Computed values

compound, space group, method, result, experimental value
indium hafnium fluoride In2HfF11, #72, HSE06 hybrid DFT, computed least direct gap 3.02 eV; computed band gap with spin-orbit coupling 3.00 eV, -
Ca2BeGe2O7, #113, HSE06 hybrid DFT, computed least direct gap 5.75 eV; computed band gap with spin-orbit coupling 5.62 eV, -
NaTlTiF6, P312, HSE06 hybrid DFT, computed least direct gap 5.06 eV; computed band gap with spin-orbit coupling 4.96 eV; computed least direct gap with spin-orbit coupling 5.04 eV, -
calcium plutonium oxide Ca2PuO4, #55, HSE06 hybrid DFT, computed least direct gap 3.56 eV, -
C9H9N3O5, #2, HSE06 hybrid DFT, computed least direct gap 3.24 eV; computed band gap with spin-orbit coupling 3.24 eV, -
YBi2O4Br, #123, GW (G0W0 from r²SCAN), computed least direct gap 3.16 eV; quasiparticle weight at valence top 0.78; quasiparticle weight at conduction bottom 0.83; computed band gap with spin-orbit coupling 2.51 eV; computed least direct gap with spin-orbit coupling 2.96 eV, -
C13H12BrCl2NO5, #2, HSE06 hybrid DFT, computed least direct gap 3.87 eV; computed band gap with spin-orbit coupling 3.78 eV, -
zinc indium fluoride Zn3In2F8, #12, HSE06 hybrid DFT, computed least direct gap 3.74 eV; computed band gap with spin-orbit coupling 3.44 eV, -
Ba3Si6O12N2, #147, GW (G0W0 from r²SCAN), computed least direct gap 7.83 eV; quasiparticle weight at valence top 0.80; quasiparticle weight at conduction bottom 0.86; computed band gap with spin-orbit coupling 7.57 eV; computed least direct gap with spin-orbit coupling 7.83 eV, "optical gap = 5.25 eV (powder, Tauc plot with exponent 1/2, diffuse reflectance)"
Ca2Ge, Fm-3m, HSE06 hybrid DFT, computed least direct gap 1.08 eV; computed band gap with spin-orbit coupling 1.01 eV, -
Ba2SrTeO6, #148, HSE06 hybrid DFT, computed least direct gap 5.41 eV; computed band gap with spin-orbit coupling 5.29 eV; computed least direct gap with spin-orbit coupling 5.41 eV, -
C19H20INO3, P1, r²SCAN+rVV10, computed least direct gap 1.47 eV; computed band gap with spin-orbit coupling 1.47 eV, -